DFT results

- bare Cu(111) surface, surface Cu atom (bonded to 9 Cu, and to Cl of the adsorbate; level with the adsorbate-free surface's top heavy atom; one of 4 alike) beside reacted POCl3 (split into Cl2OP (on Cu) and Cl (on Cu)), coverage = 1.14/nm2: r2SCAN+rVV10 (remark: other products may be lower) shortest Cu–Cu bond length 2.46 Å, maximum Cu–Cu bond length 2.59 Å, distance from surface Cu to the bonded Cl atom of the adsorbate 2.35 Å